Computed values

With r2SCAN, we obtain for the V_O–H_i center in hafnium zirconium oxide (HfZrO4) (Pc) (polar orthorhombic phase, alternating Hf and Zr (001) planes, -3 charge state, 3-fold coordinated O site, C1 symmetry) a minimum H-Zr bond distance at the defect in the 96-site cell with one k-point of 1.976 Å and a net integrated spin magnetization of 0 μ_B. Calculations on an O atom (of a hydroxyl; neighbours Ga at 2.02 Å (which has 5 O), In at 2.28 Å (6 O), In at 2.33 Å (5 O); H at 0.983 Å; 0.98 Å from the defect) at interstitial H (charge +1; as a hydroxyl; nearest metals In at 2.5 Å, In at 2.7 Å, In at 2.7 Å, Ga at 2.7 Å and Ga at 2.8 Å) in InGaZnO4 in the amorphous state (1 eV smearing, energy calibration from the experimental ZnO peak position) with LAK with a full core hole on r²SCAN geometries (remark: not checked against measurements; a learned potential made the glass) yield an O K-edge XANES peak height (absolute cross section, peak 1 of 4) of 1.22 Mb, an O K-edge absorption cross section at the 2nd of 4 peaks of 0.95 Mb, an absolute height of the 3rd of 4 oxygen K-edge absorption peaks of 0.96 Mb and an O K-edge XAS peak cross-section (peak 4 of 4) of 0.54 Mb.